| Compound | Symmetry | System | Theory | Remark | Result |
|---|---|---|---|---|---|
| Ca<sub>2</sub>LuSbO<sub>6</sub> | R-3 | (11-20) surface, 11.4 Å thick film | DFT-PBEsol | - | conduction band minimum below the vacuum level 3.44 eV |
| FrNbOBr<sub>4</sub> | C2 | neutral point defect V<sub>Br</sub> (site 1 of 2), 35-atom supercell | DFT (r2SCAN) | - | net magnetic moment of the simulation cell (spin only) 1 μ_B |
| MgLaSi<sub>2</sub> | I4<sub>1</sub>/amd | - | DFT-PBEsol | - | a-axis length 4.275 Å; lattice parameter c 36.76 Å |
| Sc<sub>3</sub>TlB | Pm-3m | neutral point defect V<sub>Sc</sub>, 35-atom simulation cell, with respect to the elemental phases | hybrid DFT (HSE06) | doubtful: it includes the strain energy of another functional's geometry | energy of formation 4.20 eV |
| Ge<sub>4</sub>SeTe<sub>3</sub> | Cm | neutral point defect V<sub>Te</sub> (site 2 of 2), 24-atom simulation cell, with respect to the elemental phases | DFT (r2SCAN) | - | energy of formation 1.84 eV |
| Rh<sub>3</sub>CuGa<sub>4</sub> | I4/mmm | - | DFT (r2SCAN) | - | wavenumber of the lowest-lying optical phonon at the Brillouin zone centre (negative if imaginary) 82.74 cm^-1 |
| Be<sub>2</sub>Ge<sub>2</sub>PSb<sub>2</sub>As | P1 | - | MACE-MPA-0+D3(BJ) (machine-learned potential) | - | compression modulus 74 GPa |
| Ni<sub>4</sub>Cu<sub>3</sub>Al | I4/mmm | (100) surface, 5.4 Å thick film | hybrid DFT (HSE06) | - | work function φ 4.76 eV |